DFT results

## low-density non-crystalline InGaZnO₄ (mass density 4.75 g/cm³), O atom (neighbours Ga at 1.83 Å (which has 4 O), Zn at 2.00 Å (4 O), In at 2.08 Å (5 O)), sample 1, generated by quenching, no defect introduced, smeared by 1 eV, energy axis anchored to the peak position measured for ZnO
LAK with a full core hole on r2SCAN geometries results
remark: such values missed their lab check; a learned potential made the glass
oxygen K-edge photoabsorption onset (defined by σ reaching 0.25 Mb): 531.38 eV
center of mass of the O K-edge XAS spectrum between 528 and 548 eV: 538.54 eV
E_peak (O K-edge XAS, peak 1 of 3): 534.8 eV
position of the 2nd of 3 oxygen K-edge absorption peaks: 540.7 eV
energy position of peak 3 of 3 in the O K-edge absorption spectrum: 546.2 eV